r²SCAN+U+rVV10 gives RuVCl6 (space group P31m, #157) a mean Bader basin volume (Ru) of 12.9 Å³, a mean Bader basin volume (V) of 9.3 Å³ and a mean Bader basin volume (Cl) of 27.3 Å³.
DFT (r2SCAN) gives SrRh4Sb2 (space group P42/mnm, #136) a resistivity times mean free path along worst axis of 32.8 ×10⁻¹⁶ Ω m².
DFT (r2SCAN) predicts that NbMoGa (space group I4mm, #107) has a volume of 16.2 Å³/atom.
r²SCAN+rVV10 gives Ba8H2As4O (space group I4/mmm, #139) an energy of formation of -1.42 eV/atom.
r²SCAN+U predicts that BaDyFe4O7 (space group P1) has a volume of 13.9 Å³/atom.
DFT (r2SCAN) predicts that ScMnPt6 (space group P4/mmm, #123) has an energy of formation of -0.81 eV/atom.
DFT (r2SCAN) gives Ca6CuZn5 (space group Cmmm) a field gradient Vzz (Cu) of -0.50 ×10²¹ V/m², a field gradient's asymmetry (Cu) of 0.55, a quadrupole coupling size (Cu) of 2.65 MHz and a highest NQR line (Cu) of 1.39 MHz.
DFT (r2SCAN) predicts that Mg3ZrRh3 (space group Cmmm, #65) has a resistivity times mean free path along worst axis of 24.5 ×10⁻¹⁶ Ω m².